Formula  System  Theory  Remark  Vacuum-aligned lowest empty level of the slab after reaction and purge of any gaseous product [eV]
α-cristobalite SiO$_2$(101) slab with 4.9 single Si–OH groups per square nanometer of surface  reaction Y-O-H* + SiH3(NiPr2) → Y-O-SiH3* + HNiPr2 (next cycle's ligand exchange; following O-H* + YCp3 → O-Y(C5H5)2* + CpH and then O-Y(C5H5)2* + H2O → O-Y(C5H5)(OH)* + CpH and then O-Y(C5H5)(OH)* + H2O → O-Y(OH)2* + CpH; the grafted Y is bonded to three O and one OH of the surface), 1.63 nm² cell  HSE06-D3(BJ)//r2SCAN+rVV10  a surface group had already gained or lost an atom, unlike in the equation; the reference surface relaxed to a lower form; the starting fragment isn't quite the equation's  -1.51